Computed values

triclinic LiFe(AsO4)(CO3) [P1, #1]
functional: r2SCAN+U
energy above hull: 106 meV/atom
density: 3.10 g/cm³